| crystal | symmetry | system | functional | remark | CQ(⁷⁵As) [MHz] | site spin magnetisation (Voronoi-cell integration) [electrons] |
|---|---|---|---|---|---|---|
| zinc-blende GaAs | F-43m | Zr on Ga's site, charge 0, spin 1/2, about D2 symmetry, nucleus: As with 4 Ga at 2.44 to 2.45 Å, 6.22 Å from the atom with the most spin, mean of 4 alike | r²SCAN on HSE06 geometries | another electronic state than HSE06's | -5.93 | 0.005 |